DFT results

compound	system	method	remark	adsorption energy (negative if bound) [eV]
Si2Cl6 adsorbed at Ni/Si-terminated NiSi(111) with 0.6 nm⁻² of pre-adsorbed iPr-dad	1.54 nm² cell, iPr-dad: 1,4-diisopropyl-1,4-diazabutadiene	optB88-vdW//rev-vdW-DF2	the same calculation in rev-vdW-DF2 missed its lab check on clean surfaces	-0.88